Formula & Space group & Method & Remark & Bulk modulus divided by modulus of rigidity & Longitudinal sound velocity [km s⁻¹] & Shear sound velocity [km s⁻¹] & Debye velocity [km s⁻¹] & T_Debye [K] & Minimum lattice contribution to the thermal conductivity [W/m·K] \\
\hline
SrZrP2 & R-3m & r2SCAN & metallic, and in good metals electrons carry most of the heat & 1.48 & 5.97 & 3.56 & 3.94 & 412 & 0.90 \\